When the (11-20) surface of Mg2SSe (R3m) (8.3 Å film) is calculated with HSE06@PBE, the theoretical bandgap is 3.84 eV.
When the (001) surface of alpha-cristobalite silica (8.5 Å film) is calculated with LDA, the theoretical bandgap is 3.70 eV. In experiments on bulk SiO2 (phase not stated), the band gap is 9.0 eV (indirect).
When a film, in (100) orientation, of Ag3Mg (about 8 Å thick, with Cd for the outermost Mg) is calculated with PBEsol, the theoretical bandgap is 0.00 eV.
When the (010) surface of Ni2GeSi (Pmn2_1) (16.2 Å film) is calculated with PBE, the theoretical bandgap is 0.00 eV.
When the (100) surface of LaSi2NbO8 (I-4m2) (10.4 Å film) is calculated with HSE06@PBE, the theoretical bandgap is 4.26 eV.
When α-SnO (P4/nmm) is calculated with r²SCAN+rVV10, the theoretical bandgap is 0.00 eV. Measurements on SnO (P4/nmm) find a band gap of 0.7 eV (indirect, approximate).
When CdZnTe2 (R3m) is calculated with HSE06@PBE, the theoretical bandgap is 1.33 eV.
We ran PBE on GaAlIn2S2Te2 (C2) and found that its theoretical bandgap is 0.49 eV.